[SevenNet-l3i5+D3(BJ) (machine-learned potential)] Ti₃Zr₂Ba₂O₁₂ (No. 148): mean atomic volume = 12.8 Å3/atom
[r2SCAN] C40 TaSi₂ (No. 180): D(E) averaged from about 0.2 eV below to about 0.2 eV above E_F = 0.339 states/eV per atom
[PBEsol] 3C-GeC, (110) biaxial strain, ε_∥ = -2.25%, ε_⊥ = 0: ε_s = 10.6
[LDA (VWN)] NiPdPtFe (No. 47), biaxial ε_∥ = -1.2%, (001) plane: calculated VBM–CBM gap = 0.00 eV
[PBE] WO₃ (No. 221), -2.4% [111] uniaxial strain: ΔE vs. the undeformed cell = 4.807 meV per atom, uniaxial stress (+ tensile, − compressive) = -4.418 GPa
[optB88-vdW] sulvanite-type Cu3TaSe4 (P-43m): electron effective mass = 1.11 m_e
[PBEsol] GaIn₅P₅Sb (No. 156), at the lattice parameters of In₅GaAs₅Sb: Voigt–Reuss–Hill shear modulus = 28.29 GPa, Young's modulus E in the Hill approximation = 68.67 GPa, elastic tensor component C11 = 78.97 GPa, elastic tensor component C12 = 22.82 GPa, elastic tensor component C13 = 15.05 GPa, elastic tensor component C33 = 96.04 GPa
[PBEsol] NbMg₁₄Ca (No. 187), biaxial ε_∥ = +1.6%, (0001) plane: cell parameter a = 6.521 Å, c-axis lattice parameter = 10.11 Å, theoretical density = 2.110 g/cm³, ⟨d_NN⟩ = 3.068 Å, minimum first-shell coordination distance d_min of Ca = 3.247 Å, d_max from Ca to its first coordination shell = 3.261 Å
[r2SCAN] ZrSSe, sheet: calculated VBM–CBM gap = 0.89 eV
[LDA] MnVAs2Br2 (Pm) (remark: doubtful): mean atomic volume = 18.3 Å3/atom
[PBE] K6TaNbO16 (C2), -1% biaxial strain in the (001) plane: ΔE vs. the undeformed cell = 0.804 meV per atom, half-trace of the in-plane stress tensor (compression negative) = -0.585 GPa
[vdW-DF-C09] P, sheet, -1.6% biaxial strain in its plane: ionization energy = 4.91 eV
[EAM (force field)] Cu₅Ta (No. 182) (remark: without LO-TO splitting): ω_max(Γ) = 275 1/cm
[LDA] SnPbCsBr₅ (No. 69): calculated VBM–CBM gap = 2.28 eV
[PBE+D3(BJ)] BiPTe₂ (No. 156), at the lattice parameters of BiAsTe₂: ⟨d_NN⟩ = 2.918 Å, average first-shell bond length around the P site = 2.864 Å
[PBEsol] CoFe₃Li₄O₈ (No. 166) (remark: doubtful): D(E) averaged from about 0.4 eV below to about 0.4 eV above E_F = 0.492 states/eV per atom
[LDA] InSc₂Ga₃N₆ (No. 156): electron effective mass = 0.25 m_e
[LDA] Fe4Co3Ni (P4/mmm): D(E) averaged from about 0.2 eV below to about 0.2 eV above E_F = 1.065 states/eV per atom, spin polarization near the Fermi level = -72.57 %, largest atomic spin magnetic moment = 2.659 μB
[EAM (force field)] Co5AgNi4 (P3m1): Voigt–Reuss–Hill shear modulus = 56.95 GPa, Young's modulus E in the Hill approximation = 152.2 GPa, elastic tensor component C11 = 242.8 GPa, elastic tensor component C12 = 132.9 GPa, elastic tensor component C13 = 93.91 GPa, elastic tensor component C33 = 267.1 GPa
[PET-OMAD-S (machine-learned potential)] ordered W₀.₅Mo₀.₅N (No. 25), biaxial ε_∥ = +1%, (001) plane: lowest Γ-point phonon frequency excluding acoustic modes (imaginary reported as negative) = 128.0 1/cm
[PBE] Nb₆CP₅ (No. 10), under 9 GPa: D(E) averaged from about 0.4 eV below to about 0.4 eV above E_F = 0.550 states/eV per atom
[PBEsol] GeSi3 (R3m), -1.2% biaxial strain in the (0001) plane: lowest Γ-point phonon frequency excluding acoustic modes (imaginary reported as negative) = 88.30 1/cm
[LDA] GaB₂N₂P (No. 156), under 5 GPa: harmonic average of the effective mass of holes over crystal directions = 0.376 m_e
[PBE] trirutile MgSb₂O₆, biaxial ε_∥ = -1.5%, (001) plane (remark: without LO-TO splitting): ω_max(Γ) = 772 1/cm
[vdW-DF-C09] TiS (No. 194): lowest Γ-point phonon frequency excluding acoustic modes (imaginary reported as negative) = 249.5 1/cm
[PBE] NiPt₃Si₄ (No. 26): formation enthalpy = -0.63 eV per atom
[LDA] Ga₃Te₂Se, 2D sheet, +3% equibiaxial in-plane strain (remark: doubtful): electron affinity (EA) = 4.10 eV
[PBEsol] H₄CoO₂Cl₂ (No. 12): calculated VBM–CBM gap = 0.28 eV
[HSE06@PBE] In3AlO6 (R3), -0.8% uniaxial strain along [0001]: calculated VBM–CBM gap = 3.13 eV
[PBE] PdSi (P4/nmm): theoretical density = 7.704 g/cm³, ⟨d_NN⟩ = 2.468 Å, cell parameter a = 3.395 Å, c-axis lattice parameter = 5.030 Å, average of the 10 shortest interatomic distances from the Pd site = 2.698 Å [experimental value: PdSi (Pnma): density 7.69 g/cm³]
[PBE] Mg2C2O3S3 (C2): electron effective mass = 2.01 m_e
[PBEsol] MoNb₃Ta₂C₆ (No. 156): bulk modulus B = 334 GPa